Simulation summary

Q: What does PBEsol on HSE06 geometries give for a Be_{Al}-V_{N} pair in 2H-AlN (charge +1, spin 1/2, about Cs symmetry, nucleus: Al with 4 N at 1.88 to 1.91 Å, 3.11 Å from the atom with the most spin) (remark: the isotropic part lacks core polarization)?
A: The isotropic ²⁷Al hyperfine coupling a is 8.08 MHz and the axial ²⁷Al hyperfine coupling b (A∥ = a + 2b) is 0.42 MHz.